HSE06@PBE gives β-Si<sub>3</sub>N<sub>4</sub> [P6<sub>3</sub>/m, No. 176] a calculated energy band gap of 5.78 eV. Experimentally, Si3N4 (amorphous) has a band gap of 5.0 eV (stoichiometric).

DFT-PBE gives a MoCrB<sub>2</sub>(110) slab [I4<sub>1</sub>md, No. 109] (film thickness 4.3 Å) (remark: doubtful) a calculated energy band gap of 0.00 eV.

DFT (LDA) gives a two-dimensional crystal of MoSeTe [P3m1, No. 156] (1 monolayer) a calculated energy band gap of 1.35 eV.

DFT-PBE predicts that a CoSn<sub>2</sub>(101) slab [I4/mcm, No. 140] (film thickness 6.1 Å) has a calculated energy band gap of 0.00 eV.